Computed values

Formula	Space group	Theory	Result
ScTi₂Pd₉	P4/mmm	DFT (r2SCAN)	formation energy -0.74 eV/atom
ScMgPtZn	F4̄3m	DFT (r2SCAN)	formation energy -0.76 eV/atom
V₆MoMn	P4/mmm	DFT (r2SCAN)	net magnetic moment μ 0.00 μB/atom
Tl₂Nb₃Br₉	C2/m	r²SCAN+rVV10 shifted to the HSE06 gap	n(0) 2.68; electronic dielectric constant 7.16; real refractive index (589 nm) 2.46; long-wavelength Δn 0.009; birefringence (λ = 589 nm) 0.131; E_onset (direct absorption, α = 1/μm) 1.43 eV
CoBiSb	Pmn2₁	DFT (r2SCAN)	interband imaginary permittivity ε″ at 3 eV 30; interband imaginary permittivity ε″ at 5 eV 8.2
NiMoO₄	Cmcm	r²SCAN+U shifted to the HSE06 gap	n(0) 2.09; electronic dielectric constant 4.39; real refractive index (589 nm) 2.15; long-wavelength Δn 0.052; birefringence (λ = 589 nm) 0.054; ν_d 26
BaAu₄Sn₆	P6̄m2	DFT (r2SCAN)	formation energy -0.23 eV/atom
ScTaP₂	R3m	DFT (r2SCAN)	density of states at the Fermi level 0.031 per eV per atom